DFT results

[PBEsol on r2SCAN geometries] RhAl (space group Pm-3m), Ge migration by the vacancy mechanism, on Al's site, paired with a vacancy of Al, rich limits set by the pure elements or spontaneous vacancies, ignoring other compounds (remark: the same calculation in r2SCAN missed its lab check; an upper bound; diffusion in real samples may be far faster): E_a for diffusion, equilibrium c_v, Rh-rich = 1.91 eV, E_a for diffusion, equilibrium c_v, Al-rich = 3.84 eV
[RPBE on r2SCAN geometries] Nb4N3 (space group I4/mmm), Ti migration by the vacancy mechanism, on Nb's site, paired with a vacancy of Nb, rich limits set by the pure elements or spontaneous vacancies, ignoring other compounds (remark: the same calculation in r2SCAN missed its lab check; diffusion in real samples may be far faster): E_a for diffusion, equilibrium c_v, Nb-rich = 4.61 eV, E_a for diffusion, equilibrium c_v, N-rich = 3.24 eV
[RPBE on r2SCAN geometries] RuTi (space group Pm-3m), Zr migration by the vacancy mechanism, on Ti's site, paired with a vacancy of Ti, rich limits set by the pure elements or spontaneous vacancies, ignoring other compounds (remark: the same calculation in r2SCAN missed its lab check; an upper bound; diffusion in real samples may be far faster): E_a for diffusion, equilibrium c_v, Ru-rich = 4.20 eV, E_a for diffusion, equilibrium c_v, Ti-rich = 5.68 eV
[optB86b-vdW on r2SCAN geometries] Ni₂Al₃ (space group P-3m1, no. 164), vacancy-mediated migration of cadmium, on Al's site, paired with a vacancy of Al, rich limits set by the pure elements or spontaneous vacancies, ignoring other compounds (remark: the same calculation in r2SCAN missed its lab check; an upper bound; diffusion in real samples may be far faster): E_a for diffusion, equilibrium c_v, Ni-rich = 2.52 eV, E_a for diffusion, equilibrium c_v, Al-rich = 3.55 eV